DFT results

With rev-vdW-DF2//r2SCAN+rVV10, we obtain for the reaction [C2H5O]* + Hf(OtBu)4 → OtBu* + [C2H5O]Hf(OtBu)3 (Hf(OtBu)4 = tetrakis(tert-butoxo)hafnium) at a full inhibitor layer of ethanol (bound by EtOH → C2H5O* + ½ H2; 5.7 per nm²) on bare Ru(0001) surface (slab cell with a surface area of 1.57 nm²) (remark: not checked against measurements; from a constrained structure, not a true saddle) a transition-state level, with the zero of energy at the separated reactants of 3.63 eV and an activation energy E_a referenced to the adsorbed state of 4.36 eV. With rev-vdW-DF2//r2SCAN+rVV10, we obtain for the reaction O-[C4H12NSi]* + MoCl5 → O-MoCl4* + [C4H12NSi]Cl at a full inhibitor layer of bis(dimethylamino)dimethylsilane (bound by SiMe2(NMe2)2 + H* → SiC4H12N* + C2H7N; 1.9 per nm²) on disordered RuO2 layer on Ru(0001), with 3.8 OH per nm² (a model of ruthenium's native oxide) (1.57 nm² cell) (remark: not checked against measurements; a structure isn't fully relaxed; from a constrained structure, not a true saddle; its electronic state is in doubt; one patch of a glass that a learned potential made; the true top may be higher) a transition-state level, with the zero of energy at the separated reactants of 1.82 eV. With optB88-vdW//r2SCAN+rVV10, we obtain for the reaction [C5H14NSi]* + Hf(NMe2)4 → NMe2* + [C5H14NSi]Hf(NMe2)3* (Hf(NMe2)4 = tetrakis(dimethylamido)hafnium) at a full inhibitor layer of (dimethylamino)trimethylsilane (bound by SiMe3(NMe2) → SiC5H14N* + ½ H2; 1.8 per nm²) on bare Pt(111) surface (slab cell with a surface area of 1.67 nm²) (remark: not checked against measurements) a transition-state level, with the zero of energy at the separated reactants of 0.75 eV, an activation energy E_a referenced to the adsorbed state of 1.70 eV and an E(adsorbed products) − E(separated reactants) of 0.15 eV. With optB88-vdW//r2SCAN+rVV10, we obtain for the reaction [C5H4N]* + MoO2Cl2 → Cl* + [C5H4N]MoO2Cl* at a full inhibitor layer of pyridine (bound by pyridine → C5H4N* + ½ H2; 4.7 per nm²) on bare Cu(111) (1.48 nm² cell) (remark: not checked against measurements; from a constrained structure, not a true saddle) a transition-state level, with the zero of energy at the separated reactants of 0.58 eV. Calculations on the reaction [C11H19O2]* + Ru(tmm)(CO)3 → [C11H19O2]Ru(tmm)(CO)2* + CO (Ru(tmm)(CO)3 = tricarbonyl(trimethylenemethane)ruthenium) at a full inhibitor layer of 2,2,6,6-tetramethyl-3,5-heptanedione (enol) (bound by Hthd + NH2* → C11H19O2* + NH3; 1.7 per nm²), less one molecule per cell, on amorphous Si3N4 with 4.3 NH2 and 4.3 NH per nm² (1.16 nm² cell) with optB88-vdW//r2SCAN+rVV10 (remark: not checked against measurements; an unconfirmed saddle; its edge-sharing tetrahedra may be unusually reactive; one patch of a glass that a learned potential made; the reference layer relaxed to a lower form; the slab has a lower form) yield a transition-state level, with the zero of energy at the separated reactants of 1.20 eV and an activation energy E_a referenced to the adsorbed state of 2.15 eV. Calculations on the reaction O-H* + Ru(dmbd)(CO)3 → O-Ru(CO)3(dmbd·H)* (Ru(dmbd)(CO)3 = tricarbonyl(2,3-dimethylbutadiene)ruthenium) at a full inhibitor layer of acetic acid (bound by AcOH + OH* → C2H3O2* + H2O; 3.4 per nm²) on amorphous SiO2 surface bearing 4.1 OH groups per nm² (slab cell with a surface area of 1.45 nm²) with rev-vdW-DF2//r2SCAN+rVV10 (remark: not checked against measurements; one patch of a glass that a learned potential made; the slab has a lower form) yield a transition-state level, with the zero of energy at the separated reactants of 2.19 eV, an activation energy E_a referenced to the adsorbed state of 2.83 eV and an E(adsorbed products) − E(separated reactants) of 0.43 eV. Calculations on the reaction P=O + NH3 → P(NH2)-OH of one molecule with one P=O bond in BPSG with an atomic ratio B:P:Si = 3:2:14 (modeled as Si28B6P4O75) (at one typical double bond, 1.45 Å long, between O bonded to 1 P in all and the attacked P, whose O ligands lie at 1.45, 1.56, 1.57 and 1.58 Å) with rev-vdW-DF2 on r2SCAN+rVV10 geometries (remark: barely checked against measurements; the glass is a bond-switching model; probably about 0.2 eV too low, to judge by coupled cluster on molecules) yield a barrier height ΔE‡ relative to the infinitely separated molecule and glass of 1.31 eV and an activation energy E_a from the lowest-energy pre-reaction state at the bond of 1.65 eV. With HSE06-D3(BJ)//r2SCAN+rVV10, we obtain for the reaction [C4H9O3P]H* + MoCl5 → [C4H9O3P]MoCl4* + HCl at a full inhibitor layer of butylphosphonic acid (bound by BuPO3H2 + OH* → PC4H10O3* + H2O; 4.7 per nm²), less one molecule per cell, on amorphous Ta2O5 surface bearing 4.7 OH groups per nm² (slab cell with a surface area of 1.27 nm²) (remark: not checked against measurements; from a constrained structure, not a true saddle; one patch of a glass that a learned potential made; the products lie above the transition state; the reference layer relaxed to a lower form; the slab has a lower form) a transition-state level, with the zero of energy at the separated reactants of -0.77 eV. Calculations on the reaction Si-N + H2O → Si-OH + H-N of one molecule with one Si-N bond in non-crystalline Si4O5N2 (search over bonds of this kind, lowest result) with rev-vdW-DF2 on r2SCAN+rVV10 geometries (remark: barely checked against measurements; a learned potential made the glass; probably about 0.2 eV too low, to judge by coupled cluster on molecules; the attacked bond doesn't fully break) yield a barrier height ΔE‡ relative to the infinitely separated molecule and glass of 0.03 eV. Calculations on the reaction Si-C + HF → Si-F + H-C of one molecule with one Si-C bond in a-SiCN:H (21 at.% H, Si46N32C26H28) (one representative site, d(Si–C) = 1.91 Å, attacked Si bound to 2 N + 2 C, leaving C to 1 H + 3 Si, ∠Si–C–X = 97°, 112°, 127°) with rev-vdW-DF2 on r2SCAN+rVV10 geometries (remark: barely checked against measurements; the glass is a bond-switching model; this glass's gap and easiest reactions may be those of defects; probably about 0.2 eV too low, to judge by coupled cluster on molecules) yield a barrier height ΔE‡ relative to the infinitely separated molecule and glass of 1.41 eV and an activation energy E_a from the lowest-energy pre-reaction state at the bond of 1.96 eV. Calculations on the reaction Hf-N + NH3 → Hf-NH2 + H-N of one molecule with one Hf-N bond in non-crystalline Hf2Si2O5N2 (one representative site, d(Hf–N) = 2.33 Å, attacked Hf bound to 6 O + 1 N, leaving N to 1 Si + 3 Hf, ∠Hf–N–X = 90°, 101°, 114°) with PBE0-D3(BJ) on r2SCAN+rVV10 geometries (remark: barely checked against measurements; a learned potential made the glass; other bonds change too; probably about 0.2 eV too low, to judge by coupled cluster on molecules; the search is unsure in glasses with a metal; includes a lasting rearrangement of the glass) yield a barrier height ΔE‡ relative to the infinitely separated molecule and glass of 1.76 eV. Calculations on the reaction Ru(tmm)(CO)3 → Ru(tmm)(CO)2* + CO (Ru(tmm)(CO)3 = tricarbonyl(trimethylenemethane)ruthenium) at a full inhibitor layer of (dimethylamino)trimethylsilane (bound by SiMe3(NMe2) + H* → SiC3H9* + C2H7N; 2.5 per nm²) on amorphous Si2N2O substrate exposing 1.7 NH2, 3.4 OH and 3.4 NH sites per square nanometer (slab cell with a surface area of 1.18 nm²) with ωB97M-V//r2SCAN+rVV10 (remark: not checked against measurements; a spectator ligand has slipped on or left its metal; from a constrained structure, not a true saddle; its edge-sharing tetrahedra may be unusually reactive; one patch of a glass that a learned potential made; the slab has a lower form) yield a transition-state level, with the zero of energy at the separated reactants of 2.06 eV, an activation energy E_a referenced to the adsorbed state of 2.61 eV and a transition-state energy difference between the inhibited and uninhibited surfaces (inhibited − uninhibited, each at its best site) of 1.17 eV. Calculations on the reaction O-H* + Hf(OtBu)4 → O-Hf(OtBu)3* + tBuOH (Hf(OtBu)4 = tetrakis(tert-butoxo)hafnium) at a full inhibitor layer of bis(dimethylamino)dimethylsilane (bound by SiMe2(NMe2)2 + H* → SiC4H12N* + C2H7N; 1.7 per nm²), less one molecule per cell, on amorphous HfO2 with 6.7 OH per nm² (1.19 nm² cell) with rev-vdW-DF2//r2SCAN+rVV10 (remark: not checked against measurements; one patch of a glass that a learned potential made) yield a transition-state level, with the zero of energy at the separated reactants of -0.58 eV, a transition-state energy difference between the inhibited and uninhibited surfaces (inhibited − uninhibited, each at its best site) of 0.92 eV, an E(adsorbed products) − E(separated reactants) of -0.89 eV and a reaction energy between isolated reactants and isolated products of -0.70 eV. With optB88-vdW//r2SCAN+rVV10, we obtain for the reaction MoO2Cl2 → MoO2Cl* + Cl* at a full inhibitor layer of trichloro(propyl)silane (bound by Si(nPr)Cl3 → SiC3H7Cl2* + Cl*; 1.7 per nm²), less one molecule per cell, on clean TiN(100) surface (slab cell with a surface area of 1.78 nm²) (remark: not checked against measurements; its electronic state is in doubt) a transition-state level, with the zero of energy at the separated reactants of -2.86 eV, an activation energy E_a referenced to the adsorbed state of 1.05 eV, a transition-state energy difference between the inhibited and uninhibited surfaces (inhibited − uninhibited, each at its best site) of 0.62 eV and an E(adsorbed products) − E(separated reactants) of -3.02 eV. With rev-vdW-DF2//r2SCAN+rVV10, we obtain for the reaction MoO2Br2 → MoO2Br* + Br* at a full inhibitor layer of acetylacetone (enol) (bound by Hacac → C5H7O2* + ½ H2; 3.3 per nm²) on bare Mo(110) surface (slab cell with a surface area of 1.54 nm²) (remark: not checked against measurements; from a constrained structure, not a true saddle; the inhibitors move aside, over an unknown barrier; the top may be a constrained point on the way into the layer) a transition-state level, with the zero of energy at the separated reactants of 1.54 eV. Calculations on the reaction Al-O + H2O → Al-OH + H-O of one molecule with one Al-O bond in amorphous Al2O3 (mean over 3 typical bonds) with PBE0-D3(BJ) on r2SCAN+rVV10 geometries (remark: barely checked against measurements; a learned potential made the glass; probably about 0.2 eV too low, to judge by coupled cluster on molecules; the search is unsure in glasses with a metal; many such bonds gave no path; at some sites the attacked bond doesn't fully break; at some sites it includes a lasting rearrangement of the glass; at some sites a higher saddle may lie on the way) yield a barrier height ΔE‡ relative to the infinitely separated molecule and glass of 1.91 eV. Calculations on the reaction Si-CH3 + HF → Si-F + CH4 of one molecule with one Si-CH3 bond in OSG (SiCOH) with two methyl groups per three Si atoms (modeled as Si27C18O45H54) (one representative site, d(Si–C) = 1.84 Å, attacked Si bound to 3 O + 1 C, leaving C to 3 H + 1 Si, ∠Si–C–X = 110°, 111°, 111°) with r2SCAN+rVV10 (remark: barely checked against measurements; the glass is a bond-switching model; probably about 0.2 eV too low, to judge by coupled cluster on molecules) yield a barrier height ΔE‡ relative to the infinitely separated molecule and glass of 1.40 eV and an activation energy E_a from the lowest-energy pre-reaction state at the bond of 1.86 eV. Calculations on the reaction MoCl5 → MoCl4* + Cl* at a full inhibitor layer of bis(dimethylamino)dimethylsilane (bound by SiMe2(NMe2)2 + H* → SiC4H12N* + C2H7N; 2.0 per nm²), less one molecule per cell, on amorphous TiO2 surface bearing 4.1 OH groups per nm² (slab cell with a surface area of 1.46 nm²) with r2SCAN+rVV10 (remark: not checked against measurements; from a constrained structure, not a true saddle; one patch of a glass that a learned potential made) yield a transition-state level, with the zero of energy at the separated reactants of -1.12 eV, an activation energy E_a referenced to the adsorbed state of 0.42 eV and a transition-state energy difference between the inhibited and uninhibited surfaces (inhibited − uninhibited, each at its best site) of 0.29 eV. With rev-vdW-DF2//r2SCAN+rVV10, we obtain for the reaction Hf(NMe2)4 → C8H23HfN4* + H* (by C-H scission; Hf(NMe2)4 = tetrakis(dimethylamido)hafnium) at a full inhibitor layer of ethanethiol (bound by EtSH → C2H5S* + ½ H2; 6.1 per nm²), less one molecule per cell, on bare W(110) surface (slab cell with a surface area of 1.48 nm²) (remark: not checked against measurements; the inhibitors move aside, over an unknown barrier) a transition-state level, with the zero of energy at the separated reactants of 0.61 eV, an activation energy E_a referenced to the adsorbed state of 1.08 eV, a transition-state energy difference between the inhibited and uninhibited surfaces (inhibited − uninhibited, each at its best site) of 3.65 eV and an E(adsorbed products) − E(separated reactants) of -0.35 eV. With PBE0-D3(BJ) on r2SCAN+rVV10 geometries, we obtain for the reaction Si-O + HF → Si-F + H-O of one molecule with one Si-O bond in organosilicate glass (SiCOH) with 25% of the bridging O atoms replaced by CH2 (Si32C16O48H32 supercell) (mean value for 3 representative bonds) (remark: barely checked against measurements; the glass is a bond-switching model; probably about 0.2 eV too low, to judge by coupled cluster on molecules) a barrier height ΔE‡ relative to the infinitely separated molecule and glass of 1.15 eV and an activation energy E_a from the lowest-energy pre-reaction state at the bond of 1.56 eV. With PBE0-D3(BJ) on r2SCAN+rVV10 geometries, we obtain for the reaction Si-O + HF → Si-F + H-O of one molecule with one Si-O bond in organosilicate glass (SiCOH) with one methyl group to each Si (modelled as Si22C22O33H66) (at one 1.63 Å bond picked as typical, with the attacked Si bonded to 3 O and 1 C, and the leaving O to 2 Si at an angle of 133° to the bond) (remark: barely checked against measurements; the glass is a bond-switching model; probably about 0.2 eV too low, to judge by coupled cluster on molecules) a barrier height ΔE‡ relative to the infinitely separated molecule and glass of 1.03 eV and an activation energy E_a from the lowest-energy pre-reaction state at the bond of 1.20 eV. With HSE06-D3(BJ)//r2SCAN+rVV10, we obtain for the reaction [C4H9S]* + MoO2Cl2 → Cl* + [C4H9S]MoO2Cl at a full inhibitor layer of butanethiol (bound by BuSH + OH* → C4H9S* + H2O; 4.1 per nm²) on amorphous WO3 with 4.1 OH per nm² (a model of tungsten's native oxide) (1.46 nm² cell) (remark: not checked against measurements; from a constrained structure, not a true saddle; one patch of a glass that a learned potential made) a transition-state level, with the zero of energy at the separated reactants of 0.31 eV and an activation energy E_a referenced to the adsorbed state of 1.18 eV. With PBE0-D3(BJ) on r2SCAN+rVV10 geometries, we obtain for the reaction Si-O + HF → Si-F + H-O of one molecule with one Si-O bond in BSG (Si30B8O72, B:Si = 4:15) (one site chosen for a low-lying TS, d(Si–O) = 1.63 Å, ∠Si–O–Si = 133°, 4 O on the attacked Si, 2 Si on the leaving O) (remark: barely checked against measurements; the glass is a bond-switching model; probably about 0.2 eV too low, to judge by coupled cluster on molecules) a barrier height ΔE‡ relative to the infinitely separated molecule and glass of 0.70 eV and an activation energy E_a from the lowest-energy pre-reaction state at the bond of 1.15 eV. With r2SCAN+rVV10, we obtain for the reaction RuEt(CO)2* + H2 → RuH(CO)2* + C2H6 (with further changes of bonds) on Si(100)-(2×1), with one H on each dimer atom, carrying the product of Si-H* + RuCpEt(CO)2 → Si-RuEt(CO)2* + CpH (slab cell with a surface area of 1.18 nm²) (remark: not checked against measurements; a lower path may exist) a transition-state level, with the zero of energy at the separated reactants of -0.06 eV. Calculations on the reaction Si-Si + NH3 → Si-NH2 + H-Si of one molecule with one Si-Si bond in hydrogenated amorphous silicon carbide (SiC:H) with 42% H (modelled as Si40C44H60) (at one 2.33 Å bond picked as typical, with the attacked Si bonded to 1 H, 1 C and 2 Si, and the leaving Si to 3 C and 1 Si at angles of 99°, 103° and 114° to the bond) with PBE0-D3(BJ) on r2SCAN+rVV10 geometries (remark: barely checked against measurements; the glass is a bond-switching model; probably about 0.2 eV too low, to judge by coupled cluster on molecules) yield a barrier height ΔE‡ relative to the infinitely separated molecule and glass of 2.73 eV. With rev-vdW-DF2//r2SCAN+rVV10, we obtain for the reaction NH3(g) → NH2* + H* (dissociative adsorption; NH2 goes to the Ga atom and H to the N atom) at two bonded surface atoms (bare Ga and bare N) on clean GaN(10-10), with one Sc atom in the nearest like top site that isn't bonded to the site (1.32 nm² cell) (remark: r2SCAN+rVV10 missed its lab check on barriers) a ΔE‡ measured from the infinitely separated reactants of -0.55 eV and a reverse reaction barrier of 2.07 eV. Calculations on the reaction Si-O + HF → Si-F + H-O of one molecule with one Si-O bond in amorphous SiOₓ with x = 1.5 (modelled as Si44O66) (at one 1.65 Å bond picked for a low transition state, with the attacked Si bonded to 3 O and 1 Si, and the leaving O to 2 Si at an angle of 136° to the bond) with rev-vdW-DF2 on r2SCAN+rVV10 geometries (remark: barely checked against measurements; the glass is a bond-switching model; probably about 0.2 eV too low, to judge by coupled cluster on molecules; the highest of 2 saddles) yield a barrier height ΔE‡ relative to the infinitely separated molecule and glass of 0.39 eV and an activation energy E_a from the lowest-energy pre-reaction state at the bond of 0.73 eV.